Simulation summary

Crystal, Symmetry, System, Functional, Result
Mg0.75Zn0.25SiP2, "I-42d, tetragonal", random mixed crystal, r2SCAN, mixing energy 9.7 meV atom⁻¹; alloy interaction parameter 0.207 eV per shared site; theoretical density 2.54 g/cc; relative volume of mixing ΔV_mix/V_Vegard 0.1 %
AlPt2Ca2 (001), "C2/c, monoclinic", terminated by half a layer of Al over Ca, r2SCAN, mean surface energy γ 1.20 J m⁻²; mean surface stress (fxx + fyy)/2 (tension positive) 1.3 N/m